Computed values

- wurtzite AlN (P63mc), C on N's site next to Ti on Al's site, charge -1, spin 1/2, about Cs symmetry: HSE sum of Al atomic spin populations 0.07 electrons, sum of C atomic spin populations -0.02 electrons, sum of N atomic spin populations 0.10 electrons, sum of Ti atomic spin populations 0.86 electrons
- θ-Al2O3 (#12), Hf_Al-V_Al pair, charge +1, spin 3/2, on the Al site with 4 O at a mean 1.77 Å and the Al site with 4 O at a mean 1.77 Å, about Cs symmetry: r2SCAN on HSE06 geometries (remark: the ground state is unsure) sum of Al atomic spin populations -0.04 electrons, sum of Hf atomic spin populations -0.01 electrons, sum of O atomic spin populations 3.05 electrons